Relaxed structures from a DFT study of CH2CH2OH adsorbed on Mo(110) precovered with 5.3 Br per nm²

They can include metastable forms and reference structures, such as a clean host or a free molecule. Learned potentials proposed many of the starting structures, and made any amorphous part.

A slab (Br6C2H5Mo64O), relaxed in rev-vdW-DF2 with the first 32 atoms held:
78
Lattice="10.9074 0 0 -3.6358 10.2836 0 0 0 22.5" pbc="T T F"
Mo 0 0 6
Mo 2.727 0 6
Mo 5.454 0 6
Mo 8.181 0 6
Mo -0.909 2.571 6
Mo 1.818 2.571 6
Mo 4.545 2.571 6
Mo 7.272 2.571 6
Mo -1.818 5.142 6
Mo 0.909 5.142 6
Mo 3.636 5.142 6
Mo 6.363 5.142 6
Mo -2.727 7.713 6
Mo 0 7.713 6
Mo 2.727 7.713 6
Mo 5.454 7.713 6
Mo 0.909 1.285 8.226
Mo 3.636 1.285 8.226
Mo 6.363 1.285 8.226
Mo 9.089 1.285 8.226
Mo 0 3.856 8.226
Mo 2.727 3.856 8.226
Mo 5.454 3.856 8.226
Mo 8.181 3.856 8.226
Mo -0.909 6.427 8.226
Mo 1.818 6.427 8.226
Mo 4.545 6.427 8.226
Mo 7.272 6.427 8.226
Mo -1.818 8.998 8.226
Mo 0.909 8.998 8.226
Mo 3.636 8.998 8.226
Mo 6.363 8.998 8.226
Mo 0.911 5.122 10.442
Mo 0.023 7.707 10.436
Mo 5.436 7.72 10.429
Mo -3.634 10.28 10.447
Mo 5.444 0.005 10.477
Mo 8.176 0.012 10.45
Mo 1.806 2.58 10.454
Mo 4.545 2.573 10.477
Mo 7.285 2.563 10.457
Mo 9.997 2.568 10.474
Mo -1.816 5.145 10.453
Mo 3.638 5.145 10.477
Mo 6.361 5.15 10.488
Mo -2.723 7.71 10.468
Mo 2.721 7.719 10.475
Mo -0.902 10.276 10.486
Mo 3.59 1.319 12.558
Mo 9.108 1.263 12.566
Mo 5.502 3.826 12.565
Mo -0.018 3.867 12.557
Mo -0.946 6.382 12.618
Mo 1.781 6.434 12.571
Mo 7.178 6.486 12.582
Mo -1.711 8.939 12.578
Mo 3.654 8.988 12.556
Mo 6.403 9.04 12.604
Mo 0.905 1.272 12.73
Mo 6.35 1.264 12.722
Mo 2.728 3.872 12.72
Mo 8.177 3.855 12.732
Mo 4.55 6.439 12.739
Mo 0.933 8.918 12.833
H 1.453 6.421 14.641
O 3.94 7.976 14.575
C 1.546 7.557 14.656
Br 4.62 0.569 14.815
Br 8.033 2.045 14.809
Br 1.07 3.077 14.796
Br 4.452 4.638 14.818
Br 8.477 5.743 14.767
Br -3.024 9.669 14.764
H 4.761 8.203 15.064
H 0.635 7.832 15.217
C 2.762 7.893 15.483
H 2.666 8.876 15.967
H 3.014 7.124 16.231

A slab (Br6Mo64), relaxed in rev-vdW-DF2 with the first 32 atoms held:
70
Lattice="10.9074 0 0 -3.6358 10.2836 0 0 0 22.5" pbc="T T F"
Mo 0 0 6
Mo 2.727 0 6
Mo 5.454 0 6
Mo 8.181 0 6
Mo -0.909 2.571 6
Mo 1.818 2.571 6
Mo 4.545 2.571 6
Mo 7.272 2.571 6
Mo -1.818 5.142 6
Mo 0.909 5.142 6
Mo 3.636 5.142 6
Mo 6.363 5.142 6
Mo -2.727 7.713 6
Mo 0 7.713 6
Mo 2.727 7.713 6
Mo 5.454 7.713 6
Mo 0.909 1.285 8.226
Mo 3.636 1.285 8.226
Mo 6.363 1.285 8.226
Mo 9.089 1.285 8.226
Mo 0 3.856 8.226
Mo 2.727 3.856 8.226
Mo 5.454 3.856 8.226
Mo 8.181 3.856 8.226
Mo -0.909 6.427 8.226
Mo 1.818 6.427 8.226
Mo 4.545 6.427 8.226
Mo 7.272 6.427 8.226
Mo -1.818 8.998 8.226
Mo 0.909 8.998 8.226
Mo 3.636 8.998 8.226
Mo 6.363 8.998 8.226
Mo 0.014 7.701 10.415
Mo 5.439 7.724 10.414
Mo 2.719 0.005 10.485
Mo 5.44 0.002 10.465
Mo 8.166 -0.001 10.47
Mo -0.91 2.571 10.479
Mo 1.802 2.579 10.454
Mo 4.544 2.571 10.485
Mo 7.286 2.563 10.454
Mo 0.923 5.143 10.47
Mo 3.648 5.14 10.463
Mo 6.369 5.137 10.485
Mo -1.819 5.152 10.453
Mo -2.727 7.713 10.485
Mo 2.726 7.713 10.465
Mo 7.271 10.274 10.452
Mo 3.589 1.336 12.591
Mo 9.11 1.25 12.566
Mo 5.499 3.808 12.592
Mo -0.021 3.892 12.566
Mo 1.748 6.498 12.575
Mo 7.177 6.478 12.561
Mo -1.726 8.949 12.561
Mo 3.703 8.929 12.577
Mo 0.906 1.276 12.731
Mo 6.345 1.284 12.731
Mo 2.743 3.862 12.731
Mo 8.18 3.865 12.731
Mo -0.887 6.394 12.661
Mo 4.506 6.427 12.66
Mo 0.944 9 12.661
Mo 6.338 9.032 12.661
Br 8.469 5.753 14.745
Br -3.018 9.673 14.746
Br 4.698 0.355 14.77
Br 8.003 2.062 14.778
Br 1.087 3.079 14.778
Br 4.391 4.787 14.771
